- Zr (space group P6_3/mmc), solute K atoms: optB86b-vdW on r²SCAN geometries (remark: the same calculation in r2SCAN missed its lab check on differences between solutes) Q_vac (equilibrium, from the most stable site) 2.52 eV
- Al (space group Fm-3m), solute Ni atoms: optB86b-vdW on r²SCAN geometries (remark: the same calculation in r2SCAN missed its lab check on differences between solutes) Q_vac (equilibrium, from the most stable site) 1.38 eV